Computed values

the gas-phase protolysis MoO2Br2 + HN(CH3)2 → MoO2(N(CH3)2)Br + HBr | ωB97M-V//ωB97X-D3(BJ) (remark: this method missed its lab check on activation energies) | enthalpy of activation at 298 K (singlet pathway, from separated reactants): 37.5 kJ/mol
a 3-atom Mo cluster on bare TiN(111), ending in Ti, lowest form found, unreacted with the surface | RPBE (remark: the same calculation in r2SCAN+rVV10 missed its lab check; the slab's magnetism may be an artefact) | E_form per atom (vs. bulk metal): 0.97 eV | binding energy per atom relative to free atoms (positive = bound): 4.68 eV
gas-phase reaction AlH2Cl → AlCl + H2 | transition-state theory on PBE0-D3(BJ) with Lindemann falloff (remark: the same calculation in ωB97M-V missed its lab check on main-group rates) | log10 k (s⁻¹) at 300 °C in 100 Pa N2: -15.8
amorphous gallium zinc oxide (1:1 Ga:Zn) with one O replaced by N, on a threefold-coordinated O site with Ga (1.84, 1.89 Å) and Zn (1.91 Å) neighbors in the pristine host | hybrid DFT (HSE06) (remark: a learned potential made the glass; not checked against measurements, and a related check on crystals missed; a single hole may be bound too weakly; one site in one model) | (1+/0) donor level below the conduction band: 1.53 eV | (0/1−) acceptor level below the conduction band: 1.13 eV | (1+/0) donor level above the valence band: 1.63 eV | (0/1−) acceptor level above the valence band: 2.04 eV
InGaZnO4 in the amorphous state, O atom (bonded to 2 In and 1 Ga at 1.85 to 2.25 Å), defect-free quenched configuration #5 | HSE06 on r2SCAN geometries (remark: such values missed their lab check; a learned potential made the glass) | ¹⁷O C_Q: -4.18 MHz
amorphous In-Ga-Zn oxide (In:Ga:Zn = 5:1:3), O atom (of a hydroxyl; neighbours In at 2.17 Å (which has 6 O), In at 2.24 Å (6 O), In at 2.34 Å (6 O); H at 0.973 Å; 0.97 Å from the defect) at an O vacancy holding two H (charge +2; as one H on metal and a hydroxyl; the missing O was bonded to 3 In and 1 Zn; nearest metals In at 2.0 Å, In at 2.5 Å, In at 2.6 Å, Zn at 2.6 Å and In at 3.6 Å) | LAK on r2SCAN geometries (remark: such values missed their lab check; a learned potential made the glass) | ¹⁷O C_Q: -6.24 MHz | quadrupolar asymmetry parameter ηQ: 0.29
amorphous Al2O3 with 7.2 OH per nm², reaction O-H* + HfCl4 → O-HfCl3* + HCl (first ligand exchange), 1.11 nm² cell | HSE06-D3(BJ)//r2SCAN+rVV10 (remark: not checked against measurements; one patch of a glass that a learned potential made; other bonds change too) | binding energy before reaction (negative if bound): -2.72 eV | E_rxn (separated products vs. separated reactants): -1.62 eV | ΔE_rxn from the separated reactants to the adsorbed products, prior to desorption: -1.91 eV | ΔE_des of the gaseous product: 0.29 eV
RuO4 on the C2H5-modified RuAl(100) slab (aluminum termination, initial C2H5 surface density 4.7 per nm²), slab cell with a surface area of 1.07 nm² | optB88-vdW//rev-vdW-DF2 (remark: the same calculation in rev-vdW-DF2 missed its lab check on clean surfaces; the layer rearranges into a higher form than its reference, and a lower one may exist) | adsorption energy (negative values indicate binding): -6.49 eV
AbA-BcB-AbA-BcB-stacked 4-layer WS2, site letters run upward, anions uppercase, doped between two symmetric gate electrodes, Fermi statistics at 300 K, nuclei fixed, step = V_above − V_below with each vacuum potential extrapolated to mid-height between the outermost atoms | rev-vdW-DF2 (remark: the same calculation in r2SCAN+rVV10 missed its lab check) | Δφ (3×10¹³ holes/cm²): -56.7 mV | Δφ (1×10¹³ holes/cm²): -65.7 mV | Δφ (0.3×10¹³ holes/cm²): -63.4 mV | step in electrostatic potential with no mobile charge carriers: -60.9 mV | electrostatic potential difference across the stack at an electron concentration of 0.3×10¹³ cm⁻²: -61.2 mV | electrostatic potential difference across the stack at an electron concentration of 1×10¹³ cm⁻²: -56.0 mV
gas-phase dissociative electron attachment e⁻ + RhMe → Rh⁻ + CH3 | r2SCAN-D4//ωB97X-D3(BJ) (remark: not checked against measurements; a ground state's spin is unsure; an atom's spin-orbit lowering may be too small) | thermochemical threshold at 0 K: 1.31 eV
amorphous In-Zn oxide (In:Zn = 1:1), In atom (with a share of the trapped electrons; neighbours O at 2.06, 2.15 and 2.17 Å; nearest metal In at 2.78 Å; 2.25 Å from the defect) at interstitial H (charge -1; as a hydroxyl; nearest metals In at 2.3 Å, In at 2.7 Å, Zn at 2.8 Å, In at 2.8 Å and Zn at 3.0 Å) | DFT (r2SCAN) (remark: not checked against measurements; a learned potential made the glass; it may ionize in a larger cell; metals trap two of the electrons, and in HSE06 such forms are almost never as stable as charge +1; includes a lasting rearrangement of the glass; without the cell's charged background, about 0.2 eV higher per unit of positive charge; with the core hole its sign may differ) | In 1s binding energy shift in the initial-state approximation, relative to the In mean in the pristine film: 0.44 eV | initial-state ΔBE(In 1s) vs. the same atom without the defect: 0.06 eV
La_Zr + V_O complex at the (010)-plane 180° domain wall in Pca2₁ orthorhombic ZrO2, with tetragonal displacements inverted across the wall and no slip of the polar layers, giving local Pbca order, defect associate of charge +1 occupying (0, 0, 0) and (0.25, -0.25, 0.25) in reduced coordinates of the nonpolar parent, 3-fold oxygen site, 54 Å² of wall per associate, wall motion taking oxygen across the cation plane | LDA on r2SCAN+rVV10 geometries (remark: not checked against measurements; the defect's form is only metastable; uncorrected for its images' field, which can attract the wall) | domain-wall step barrier through the defect, easier direction: 0.703 eV | energy barrier for the DW to step through the point defect, hard direction of motion: 0.858 eV | largest overall uphill energy for the domain wall to get past the defect, easier of the two directions: 0.837 eV | highest overall energy barrier for domain-wall motion past the defect in the harder direction: 0.899 eV
hydroxylated rutile SnO2(110) with 4.7 terminal OH and 4.7 bridging OH per nm², with CHF3 adsorbed, molecularly adsorbed at 0.78 per nm² | r2SCAN+rVV10 | shortest O-H···F hydrogen bond length, from surface H to acceptor F: 2.07 Å | largest C-F bond length change upon adsorption: 0.013 Å | largest C-H bond length change upon adsorption: -0.003 Å
the gas-phase ion-pair formation e⁻ + CrBr2 → CrBr⁺ + Br⁻ + e⁻ | B2GP-PLYP-D3(BJ)//ωB97X-D3(BJ) (remark: not checked against measurements) | thermochemical threshold at 0 K: 8.10 eV
monoclinic HfO2 in P21/c, interstitial Co, charge +2, spin 1/2, about Ci symmetry, nucleus: Hf with 7 O at 2.05 to 2.23 Å and 1 Co at 2.53 Å, 2.53 Å from the atom with the most spin, mean of 2 alike | r2SCAN on HSE06 geometries (remark: hardly checked against measurements for such a metal; the isotropic part lacks core polarization) | Hf-177 isotropic HFCC: -0.21 MHz | ¹⁷⁷Hf anisotropic hyperfine parameter b (A∥ = a + 2b): 0.29 MHz
4H-carborundum, (Al_Si–Vac_C) defect complex, 4H polytype, charge -2, spin 1/2, on the hexagonal site of Si and the quasi-cubic site of C, about Cs symmetry, nucleus: Al with 3 C at 2.05 to 2.11 Å and 1 Si at 2.64 Å, part of the defect, 2.74 Å from the atom with the most spin | hybrid DFT (HSE06) (remark: the isotropic part lacks core polarization) | isotropic component of the aluminum-27 hyperfine interaction: -20.8 MHz | ²⁷Al dipolar hyperfine coupling b (A∥ = a_iso + 2b): 4.54 MHz